First-principles data

When the gas-phase formation of MoO(CH3O)4 and HCl from MoO(CH3O)3Cl and CH3OH by protonolysis is calculated with ωB97X-D3(BJ), the length of the new molybdenum–oxygen bond in the first reaction product is 1.90 angstrom, the Mayer bond order between the newly bonded Mo and O atoms in the first product is 0.88, the Mo Hirshfeld charge (first product) is 1.00 e, the new H–Cl bond length in the second product is 1.28 angstrom and the H–Cl Mayer bond order in the second product (new bond) is 0.99.
When the first transition state in the aqueous cleavage of the Mo-O bond of MoO2(OH)-OMoO2OH (a cluster model of MoO3) by HF (4 further explicit waters, etchant at 1 mol/L, a path on which the metal first binds the new group; at this point: Mo-F forms and H transfer) is calculated with B3LYP-D4/C-PCM, the d(Mo–O) for the bond to the leaving group is 1.837 angstrom, the unsigned wavenumber of the imaginary mode is 57 cm⁻¹, the Mo-F distance (forming bond) is 2.608 angstrom and the angle θ between the incipient bond and the bond to the leaving group (LG) is 75 deg.